Simulation summary

crystal  space group  system  method  remark  calculated band gap [eV]
GaPOSe3  P1  -  MN12-SX  -  3.10
Sn$_2$PbSiO$_8$  Imm2  using the Sn$_2$GeSiO$_8$ cell parameters  PBE0  -  4.05
PdNiGe  P4/nmm  -0.75% biaxial strain in the (110) plane  HSE06 hybrid DFT  -  0.00
Hf$_2$Ti$_2$O  P4/mmm  -  HSE06 hybrid DFT  -  0.00
Li$_2$TlGaTe$_4$  I$\bar{4}$  -  r2SCAN+D4  -  1.24
Cu$_2$HgSnSe$_2$Te$_2$  Fmm2  -  HSE06 hybrid DFT  doubtful  0.24
NiCuTe  P4/nmm  -  HSE06 hybrid DFT  -  0.00
Rb$_4$RhO$_4$  C2/m  -  HSE06 hybrid DFT  -  2.51
Rb2SeBr4  I4/mmm  -1% biaxial strain in the (110) plane  SG4  -  1.89
CsRbK2ZnSb2  R3m  -  DFT (PBEsol)  -  0.79
H$_4$NBr phase III  -  +1.5% [100] uniaxial strain  r2SCAN+D3(BJ)  -  4.91
ZnFeSb  P4/nmm  -  HSE06 hybrid DFT  -  0.00
PdNi3Si4  Amm2  +2% biaxial strain in the (100) plane  HSE12s  -  0.00
ZrW$_5$N$_6$  P$\bar{3}$m1  -  WC  -  0.00
In4S2Te3Se  P1  +2% biaxial strain in the (010) plane, other dimensions held  DD-RSH-CAM  -  2.22
Ta$_4$NbTiC$_3$  P3m1  -  DFT (PBEsol)  -  0.00
Ga2Al2B2Sb3P3  C2  -  GW (G0W0 from HSE06)  -  1.11
Rb$_4$Li$_2$BiSb  Amm2  +3% [001] uniaxial strain  GW (G0W0 from r2SCAN)  -  1.31
TiCd$_2$Sn  P4/mmm  -  HSE06 hybrid DFT  -  0.00
MgZnSn$_2$As$_4$  I$\bar{4}$  +1% equibiaxial strain in (100)  mTASK  -  1.17
NbMn$_4$Cd  F$\bar{4}$3m  -  rSCAN  -  0.00
ScHfN$_2$  P6$_3$/mmc  -  HSE12s+SOC  -  0.00
Y4InAl  P-6m2  on the lattice of Sc4InAl  HSE12  -  0.00
LaTaO$_4$ (lanthanum orthotantalate)  Cmc2$_1$  +1% [010] uniaxial strain  CAM-B3LYP  -  8.12
MgCd$_3$Te$_4$  Amm2  -  HSE06 hybrid DFT  -  1.88
In$_4$AlP$_3$Sb$_2$  Imm2  -  r2SCAN+SOC  -  0.35
Li3CeBi2  P-3m1, no. 164  biaxially strained by +1.5% in the (10-10) plane, cell otherwise fixed  HISS  -  0.47
Ca$_3$Cd$_2$Cu$_2$As$_4$  P$\bar{3}$m1  -  HISS  -  1.25
SrMg$_2$Sn$_2$  I4/mmm  -  HSE06 hybrid DFT  -  0.00
Sc$_2$O$_2$Se  P$\bar{3}$m1  -  DD-RSH-CAM+SOC  -  2.46
ScIrGa$_2$  Cmcm  -  HSE06 hybrid DFT  -  0.00
Mo$_6$AlGe  Pm$\bar{3}$  -  r2SCAN+SOC  -  0.00